Simulation summary

According to HISS, vacant O site near the boundary between non-crystalline La2O3 and non-crystalline SiO2 (1.2 Å into the amorphous SiO2 from interface 1, total charge 0, reaction: Si-Si + HF → Si-F + H-Si) (remark: one path at one site in one model; may include a change elsewhere in the stack; the products have a lower arrangement; not checked against measurements) has an energy of the final state relative to the neutral site alone and HF in the gas of -1.79 eV. At the r²SCAN+rVV10//rev-vdW-DF2 level, bond cleavage in MoO2Br2* forming MoOBr2* + O* on Si-terminated tetragonal MoSi2(112) after preadsorption of 12.1 O atoms nm⁻² (surface cell area 1.24 nm²) (remark: the same calculation in rev-vdW-DF2 missed its lab check on clean surfaces' barriers; the layer has a lower arrangement that the search missed; the surface itself rearranges; may include a further rebuilding of the surface; any barrier to entering the layer is left out; only an estimate, as no saddle converged) shows an energy of the transition state relative to the gas-phase reactant of -1.11 eV. According to DFT-r2SCAN, the (Ge_Al + Cl_O) complex in sapphire (Al2O3) (ground-state structure at each charge state q) (remark: not checked against measurements) has a transition level above valence band (0/-1) of 6.16 eV, a pressure coefficient of the transition level's height above the valence band (0/-1) of 21 meV/GPa and a pressure coefficient of the transition level's depth below the conduction band (0/-1) of 29 meV/GPa. At the CCSD(T)//ωB97X-D3(BJ) level, the reaction of SiHCl2I with HI to form SiHClI2 and HCl in the gas phase shows a reaction enthalpy at 298 K of 14.6 kJ/mol. According to r²SCAN on r²SCAN+rVV10 geometries, an O atom (bonded to C) of intact adsorbed CO on pristine cobalt (0001) substrate (coverage 1.19 × 10¹⁴ cm⁻²) has a Bader charge of O (ground state) of -1.07 e, a Bader charge of O (with the core hole, counting its charge) of -0.72 e, a local spin moment of O (ground state) of -0.11 μB, a local spin moment of O (with the core hole) of -0.04 μB and an adsorbate's gain of Bader electrons with the core hole (which overstates the charge transfer) of 0.91. According to HSE06 ΔSCF on r²SCAN geometries, the (Nb_Zr + Ga_Zr) complex in baddeleyite (ZrO2) (charge 0, atom: O with 1 Ga at 2.02 Å, 1 Nb at 2.05 Å and 1 Zr at 2.13 Å, 2.0 Å from the defect) (remark: such values missed their lab check) has a core-level O 1s binding-energy shift (relative to the same site in the perfect crystal) of 0.07 eV and a core-level O 1s binding-energy shift (relative to the mean over O's sites in the perfect crystal) of -0.18 eV. According to DFT-HSE06, nitrogen on the oxygen site near the interface of a-HfO2 on a-In3GaZn2O8 (mixed Hf/In/Zn coordination (2/1/1), 0.5 Å inside a-HfO2 from interface 1) (remark: one site in one model) has a net spin moment (charge state -1) of 0.00 μB, a length of the N atom's shortest bond, to Zn (charge state -1) of 1.960 Å and an intrinsic atomic orbital (IAO) charge of the N atom (charge state -1) of -1.12 e. At the PBE0-D3(BJ)//ωB97X-D3(BJ) level, the gas-phase dissociative ionization e⁻ + Te(SMe)2 → Te(SMe) + SMe⁺ (rearranged) + 2 e⁻ (remark: not checked against measurements) shows a thermochemical threshold energy at 0 K of 10.13 eV. At the BEEF-vdW on rescaled rev-vdW-DF2 geometries level, Nb in place of one W atom 1.5 Å below the W(100) surface (remark: the same calculation in rev-vdW-DF2 missed its lab check on pure metals) shows a substitution energy (Nb taken from solid Nb, W returned to solid W) of -0.20 eV and a segregation energy (from the like site 4.6 Å deep, negative if this site is favored) of -0.02 eV. According to HISS, a V_Ti center in anatase TiO2 (I4_1/amd) (net magnetization 2 μB (q = 0), 1 μB (q = -1), metastable geometry for q = 0) (remark: one charge is never the lowest (negative U)) has a mass-weighted displacement ΔQ between the charge states (0/-1) of 8.21 amu^½ Å and a largest displacement of an atom between the charge states (0/-1) of 1.43 Å. According to rev-vdW-DF2, the band of the O-H stretch of OH bonded to two Hf (2 modes per cell) at the reacting site before the step O-H* + RuCp2 → O-Ru(C5H5)* + CpH on hydroxylated monoclinic HfO2(-111), with 2.3 terminal OH and 2.3 bridging OH per nm² (1.3 nm² cell) (remark: not checked against measurements) has an infrared intensity (per cell, field normal to the surface) of 15 km/mol. According to PBE0-D3(BJ)/SMD//B3LYP-D4, the aqueous Si(OSiH3)F2-OSiH3 + OH⁻ reaction (Si–O cleavage, SiO2 cluster model) (+1 explicit H2O, [etchant] = 1 M, associative route) (remark: this method missed its lab check; with so few waters the separated reactants lie too high, so the etchant seems too reactive) has a Gibbs energy of the reactant complex relative to the separated reactants (25 °C) of 27.5 kJ/mol, a Gibbs energy of the intermediate relative to the separated reactants (adduct, 25 °C) of -74.8 kJ/mol, a Gibbs energy of the second transition state relative to the separated reactants (Si-O breaks and H transfer, 25 °C) of -15.7 kJ/mol and a Gibbs energy of the product complex relative to the separated reactants (25 °C) of -66.5 kJ/mol. According to r²SCAN ΔSCF, the (Sn_Ga + Cu_Ga) complex in GaAs (charge -1, atom: Cu with 4 As at 2.35 Å, part of the defect) (remark: such values missed their lab check, which had only other elements; one k-point can split like atoms by about 0.3 eV) has a core-level Cu 2p binding-energy shift (relative to Cu on Ga's site at charge -2) of 0.32 eV, an initial-state part of the Cu 2p shift (relative to Cu on Ga's site at charge -2) of 0.33 eV and a final-state (screening) part of the Cu 2p shift (relative to Cu on Ga's site at charge -2) of -0.01 eV. At the optB88-vdW//rev-vdW-DF2 level, the reaction Ir(CH2CHCHCH2)(Cp)* → Ir(cyclo[CCHCHCHCH])(CH2CHCHCH2)* + H* on Ir(111) precovered with 5.6 NH per nm² (surface cell area 1.61 nm²) (remark: the same calculation in rev-vdW-DF2 missed its lab check on clean surfaces' barriers; the layer rearranges into a lower form than its reference; the layer has a lower arrangement that the search missed; counts from the reactant's rearranged layer; the top may be too high, as its layer is in a higher form than the reactant's; the search may have missed a lower arrangement of the layer) shows an activation barrier from the adsorbed reactant of 0.78 eV. According to r²SCAN with a full core hole, an O atom (neighbours In at 2.07 Å (which has 5 O), In at 2.07 Å (6 O), In at 2.26 Å (6 O), In at 2.48 Å (6 O); 2.74 Å from the defect) at an O vacancy (charge +2; the missing O was bonded to 1 In and 2 Zn; nearest metals In at 2.2 Å, Zn at 2.3 Å, Zn at 2.5 Å, In at 3.2 Å and In at 3.7 Å) in amorphous indium zinc oxide with an atomic In:Zn ratio of 5:1 (1 eV broadening, energies calibrated against the measured ZnO peak) (remark: such values missed their lab check; a learned potential made the glass) has an onset of the O K-edge absorption (where the cross-section reaches 0.25 Mb) of 530.79 eV, a centroid of the O K-edge absorption (over 528 to 548 eV) of 538.35 eV, a peak energy of the O K-edge absorption (1st of 3 peaks) of 533.6 eV, a peak energy of the O K-edge absorption (2nd of 3 peaks) of 540.0 eV and a peak energy of the O K-edge absorption (3rd of 3 peaks) of 546.6 eV. According to LDA on r²SCAN+rVV10 geometries, a shorted capacitor of polar (Pca21) Hf0.5Zr0.5O2 (111) between Rh(111) electrodes (6 cation planes thick, ordered alloy, fcc Rh strained to fit the film, abrupt single-domain model, polarization counted from cubic fluorite, with 1 O added for each outermost cation at its top interface, polarized toward the top interface) (remark: the same calculation in HSE06 missed its lab check) has an electron barrier (interface that the polarization points away from) of 1.85 eV, an electron barrier (interface that the polarization points toward) of 2.52 eV, a hole barrier (interface that the polarization points away from) of 2.14 eV and a hole barrier (interface that the polarization points toward) of 1.47 eV. At the HSE06 on r²SCAN geometries level, an O atom (bonded to 3 In and 1 Zn at 1.97 to 2.31 Å) in amorphous phase of In-Ga-Zn-O with 4:1:1 cation stoichiometry (quenched sample no. 5, free of defects) (remark: such values missed their lab check; a learned potential made the glass) shows a quadrupole coupling C_Q of ¹⁷O of -0.95 MHz. At the r²SCAN+rVV10 level, vanadium substituting for Sb in orthorhombic Sb2Se3 (Pnma) (at the 4c position, 5 × Se at ⟨d⟩ = 2.84 Å) shows a local moment on the V atom (charge -1, in its PAW sphere) of 2.55 μB. According to transition-state theory on PBEsol with r²SCAN+rVV10's prefactor, a single Ge adatom on bare InAs(110) (remark: the same calculation in r2SCAN+rVV10 missed its lab check on barriers) has a rate per path of hopping in the second easiest direction (25 °C) of 0.061 s⁻¹, a rate per path of hopping in the second easiest direction (100 °C) of 41 s⁻¹, a rate per path of hopping in the second easiest direction (250 °C) of 67000 s⁻¹ and a rate per path of hopping in the second easiest direction (400 °C) of 4.1e+06 s⁻¹. At the DFT-r2SCAN level, an Y_Al center in Al3Sc (Pm-3m) shows a Bader charge of Y of 1.07 e, a magnetic moment of Y of 0 μB, a relaxation volume of 20.0 Å³, a shortest Y-Al distance of 2.96 Å and a shortest Y-Sc distance of 3.01 Å. At the ωB97M(2) with measured sublimation enthalpies and rev-vdW-DF2's formation energy of the solid level, the reaction 7 Al(CH3CH(CH2)CH3)3(g) + RuF5(g) → RuAl2(s) + 5 Al(CH3CH(CH2)CH3)2F(g) + 11 CH3C(CH2)CH3(g) + 11/2 H2(g) (remark: the same calculation in ωB97M-V missed its lab check) shows a reaction enthalpy at 298 K of -7.18 eV. According to rev-vdW-DF2, the band of the antisymmetric C-H stretch of CH3 bonded to O (4 modes per cell) at the reacting site after the step O-Hf(OMe)3* → O-HfH(OMe)2* + H2C=O (earlier: Hf(OMe)4 monomer binds at O-H and loses OMe as MeOH) on α-cristobalite SiO2(101) with 4.9 single silanols per nm² (1.6 nm² cell) (remark: not checked against measurements; the product may have lower forms) has an infrared intensity (per cell, field normal to the surface) of 30 km/mol. At the DFT-HSE06 level, an O vacancy with added H near the interface of monoclinic HfO2(001) on amorphous SiO2 (1.5 Å into the monoclinic HfO2 from interface 1) (remark: one site in one model; the passivant doesn't stay bonded at the defect; the defect moves or rebonds away from this site; its depth differs with its charge) shows a net spin moment (charge state +3) of 0.00 μB, a length of the H atom's shortest bond, to O (charge state +3) of 0.966 Å and an intrinsic atomic orbital (IAO) charge of the H atom (charge state +3) of 0.43 e. According to TASK, V_N near the Al0.5Ga0.5N/GaN(0001) interface, with the Al0.5Ga0.5N pseudomorphic (in Al0.5Ga0.5N, 4.1 Å from interface 2 (GaN (000-1), N face, against Al0.5Ga0.5N), 2 Al + 2 Ga first neighbours) (remark: one site in one model; the same calculation in HSE06 missed its lab check) has an effective correlation energy U (charge +2) of -0.18 eV, an effective correlation energy U (charge +1) of 2.99 eV and an effective correlation energy U (charge 0) of 0.31 eV.